Computed values

crystal; case; theory; remark; binding energy of occupied level 7 (counted from the highest, with levels of like energy grouped) [eV]; binding energy of occupied level 8 (counted from the highest, with levels of like energy grouped) [eV]; binding energy of occupied level 9 (counted from the highest, with levels of like energy grouped) [eV]; binding energy of occupied level 10 (counted from the highest, with levels of like energy grouped) [eV]; binding energy of occupied level 11 (counted from the highest, with levels of like energy grouped) [eV]; binding energy of occupied level 12 (counted from the highest, with levels of like energy grouped) [eV]
gaseous TiF3(NMe2); name: (dimethylamido)trifluorotitanium; G0W0@ωB97X-D3(BJ)//ωB97X-D3(BJ); not checked against measurements; 14.7; 15.1; 15.6; 15.9; 16.2; 16.4
gaseous GaMe(OMe); name: methoxo(methyl)gallium; G0W0@ωB97X-D3(BJ)//ωB97X-D3(BJ); not checked against measurements; 14.8; 15.1; 15.8; 21.6; 22.3; 26.0
gaseous SeMe(NiPr2); name: (diisopropylamido)(methyl)selenium; G0W0@ωB97X-D3(BJ)//ωB97X-D3(BJ); -; 12.6; 12.7; 13.5; 13.8; 14.4; 14.9
gaseous GeCl2Br; name: bromodichlorogermyl radical; G0W0@ωB97X-D3(BJ)//ωB97X-D3(BJ); not checked against measurements; 13.4; 13.7; 14.0; 14.0; 14.4; 17.5